formula, method, remark, "d_min(Ta–Si), adsorbate Ta to surface Si [Å]", minimum Ta-Ta bond length between adsorbate and surface [Å], "d_min(C–Si), adsorbate C to surface Si [Å]", "d_min(C–Ta), adsorbate C to surface Ta [Å]", "d_min(O–Ta), adsorbate O to surface Ta [Å]", longest tantalum-carbon bond length in the adsorbate [Å]
Ta(CO)4 adsorbed on the Si-terminated TaSi2(10-12) surface, rev-vdW-DF2, the surface itself rearranges, 2.59, 3.09, 1.90, 2.18, 2.23, 2.44